DFT results

[Boltzmann equation in r²SCAN] ScAlO3 perovskite (Pnma): fractional contribution of intermode tunnelling to κph at T = 300 K from the phonon Boltzmann equation in r2SCAN = 5.52 %, ratio of the largest to the smallest principal lattice thermal conductivity at 300 K calculated with r2SCAN = 1.16, lowest directional κL at 300 K (r2SCAN) = 10.87 W/(m K), r2SCAN average phonon linewidth-to-frequency ratio at 300 K = 1.2 %, average κL at 300 K (BTE, r2SCAN) = 11.74 W/(m K)
[Boltzmann equation in r²SCAN+rVV10] tetragonal Ga2GeTe (#122): fractional contribution of intermode tunnelling to κph at T = 300 K from the phonon Boltzmann equation in r2SCAN = 1.39 %, ratio of κL in the most conductive direction to that in the least conductive at 300 K (Boltzmann transport, r²SCAN) = 1.16, r2SCAN BTE phonon thermal conductivity κph in the direction of poorest heat conduction at 300 K = 9.56 W/(m K), mean relative spectral width of the phonon modes at 300 K from Boltzmann transport theory at the r²SCAN level = 0.90 %, average κL at 300 K (BTE, r2SCAN) = 10.56 W/(m K)